First-principles data

- C26H40FeN2O2 in P-1: r2SCAN+rVV10 average volume per atom 7.8 Å3/atom